We ran LAK on r2SCAN geometries on an O atom (of a hydroxyl; neighbours Ga at 1.93 Å (which has 4 O), In at 2.35 Å (6 O); H at 0.975 Å; 0.97 Å from the defect) at interstitial H (charge +1; as a hydroxyl; nearest metals Ga at 2.4 Å, In at 2.6 Å, In at 2.8 Å, Zn at 2.9 Å and Ga at 3.1 Å) in amorphous InGaZnO4 cooled from the melt at 270 K/ps (remark: such values missed their lab check; a learned potential made the glass) and found that its quadrupole coupling C_Q of ¹⁷O is -6.35 MHz and its field-gradient asymmetry η is 0.44.